Computed values

PbZr2C (P6_3/mmc) by DFT-r2SCAN => electric field gradient Vzz at Zr 4.11 ×10²¹ V/m², electric field gradient asymmetry η at the zirconium nucleus 0.00, magnitude of the Zr quadrupole coupling constant 17.5 MHz, highest zero-field quadrupole resonance frequency of the Zr nuclei 5.25 MHz, electric field gradient Vzz at Pb -67.1 ×10²¹ V/m², electric field gradient asymmetry η at the lead nucleus 0.00
ScRhSb2 (P-3m1) by DFT-r2SCAN => computed energy gap 0.00 eV